crystal	symmetry	case	theory	remark	ΔE_f [eV]
H6Mg2Ru	Fm-3m, #225	neutral Mg-on-Ru antisite defect (MgRu), 72-atom cell, from the pure elements	vdW-DF-cx	doubtful: it includes the strain energy of another functional's geometry	3.6
Cd2O6Sn3Zn	Cm, #8	neutral vacancy on the O sublattice (VO) (next to 1 Cd, 2 Sn and 1 Zn), 24-atom cell, from the pure elements	r2SCAN+D3(BJ)	-	3.6
Al4IrNi2Ru	R-3m, #166	neutral Al-on-Ir antisite defect (AlIr), 32-atom cell, from the pure elements	DFT-PBEsol	-	2.2
C3Nb2Ta3Ti	P3m1, #156	neutral vacancy on the Ti sublattice (VTi), 36-atom cell, from the pure elements	DFT-r2SCAN	-	5.3
Co2NiW	P4/mmm, #123	neutral Co-on-W antisite defect (CoW), 32-atom cell, from the pure elements	DFT-r2SCAN	doubtful	-0.7
BaFeO8S2	P-3, #147	neutral vacancy on the S sublattice (VS), 36-atom cell, from the pure elements	r2SCAN+rVV10	doubtful: it includes the strain energy of another functional's geometry	8.2
Ba7BiO2Sb2	I4/mmm, #139	neutral vacancy on the Sb sublattice (VSb), 24-atom cell, from the pure elements	optPBE-vdW	doubtful: it includes the strain energy of another functional's geometry	4.0
La2AgCu4Ge3	P-4m2	neutral Ge-on-Cu antisite (site 2 of 3), 30-atom cell, from the pure elements	r2SCAN+SOC	doubtful: it includes the strain energy of another functional's geometry	0.7
Pb7SeTe6	I4/mmm, #139	neutral vacancy on the Pb sublattice (VPb) (site 3 of 4), 28-atom cell, from the pure elements	DFT (LDA)	doubtful: it includes the strain energy of another functional's geometry	1.7
Cd2SSe	R3m, #160	neutral vacancy on the Se sublattice (VSe) (site 1 of 4), 48-atom cell, from the pure elements	DFT-PBEsol	-	2.5
Ca3In3Zn8	C2/m, #12	neutral vacancy on the In sublattice (VIn) (12-fold site), 28-atom cell, from the pure elements	DFT-HSE06	doubtful: it includes the strain energy of another functional's geometry	1.3
La3RhAg2In3	P31m	neutral In-on-Ag antisite, 27-atom cell, from the pure elements	DFT-r2SCAN	-	-0.5
In7GaSe6S2	P1	neutral Ga-on-In antisite (site 6 of 7), 32-atom cell, from the pure elements	DFT (LDA)	doubtful: it includes the strain energy of another functional's geometry	0.1
GeTaV	P4/nmm, #129	neutral vacancy on the Ge sublattice (v_{Ge}), 24-atom cell, from the pure elements	DFT-r2SCAN	-	3.3
MoNi2Si2	P4/mbm, #127	neutral Si-on-Mo antisite defect (SiMo), 30-atom cell, from the pure elements	DFT-PBEsol	-	1.9
CdMg4Te5	R3m, #160	neutral vacancy on the Te sublattice (VTe) (site 2 of 5), 30-atom cell, from the pure elements	DFT-PBEsol	-	3.5
In3Ga2AlN6	P2	neutral N vacancy (next to 1 Al, 1 Ga and 2 In), 24-atom cell, from the pure elements	DFT-PBEsol	doubtful: it relaxed to a cell whose proportions differ from the given one's by over 8%	2.7
CaCo2PSi	I4mm, #107	neutral vacancy on the Si sublattice (VSi), 25-atom cell, from the pure elements	DFT-r2SCAN	-	2.8
As5BiY6	C2/m, #12	neutral H interstitial (H_{i}), 36-atom cell, from the pure elements	DFT-HSE06	doubtful: it includes the strain energy of another functional's geometry	1.1
Bi2Hf3ZnZr3	P31m, #157	neutral Bi-on-Zr antisite defect (BiZr), 27-atom cell, from the pure elements	DFT-r2SCAN	-	2.4
AlAs3Ga5Sb3	Pm, #6	neutral vacancy on the Ga sublattice (VGa) (site 2 of 5), 24-atom cell, from the pure elements	MACE-MPA-0 (machine-learned potential)	-	1.4
Ag2Cl6Rh	R-3, #148	neutral vacancy on the Rh sublattice (VRh), 36-atom cell, from the pure elements	HSE06+D3(BJ)	doubtful: it includes the strain energy of another functional's geometry	4.1
PdNi3N	C2/m	neutral Ni vacancy (site 1 of 3), 30-atom cell, from the pure elements	PET-OMat-S (machine-learned potential)	-	0.8
In2Ga3P2Sb3	Cm	neutral P vacancy (next to 3 Ga and 1 In), 30-atom cell, from the pure elements	DFT-HSE06	doubtful: it includes the strain energy of another functional's geometry	3.0
CaIrNi	C2/m	neutral Ca vacancy, 36-atom cell, from the pure elements	r2SCAN+SOC	doubtful: it includes the strain energy of another functional's geometry	2.6
Ca2O4Ti	Fddd, #70	neutral Ca interstitial (Ca_{i}), 28-atom cell, from the pure elements	rSCAN	doubtful: it includes the strain energy of another functional's geometry	3.0
Ca3Ge3Pd	Cmcm, #63	neutral Ge interstitial (Ge_{i}), 28-atom cell, from the pure elements	MACE-MPA-0 (machine-learned potential)	-	1.0
NbPt	P4/mmm	neutral O interstitial, 32-atom cell, Nb-rich	BEEF-vdW	doubtful: it includes the strain energy of another functional's geometry	-1.2
L12 Cu3Pt	-	neutral vacancy on the Pt sublattice (VPt), 32-atom cell, Cu-rich	DFT-r2SCAN	-	1.4
In3La5	C2/c, #15	neutral La-on-In antisite defect (LaIn) (next to 2 In and 8 La), 32-atom cell, La-rich	r2SCAN+SOC	doubtful: it includes the strain energy of another functional's geometry	-0.1
C2N2NbTi3	Pm, #6	neutral Nb-on-Ti antisite defect (NbTi) (site 2 of 4), 32-atom cell, from the pure elements	DFT-r2SCAN	-	1.3
Ca2CuN2	I4/mmm, #139	neutral Ca interstitial (Ca_{i}), 25-atom cell, from the pure elements	MACE-MPA-0 (machine-learned potential)	-	1.0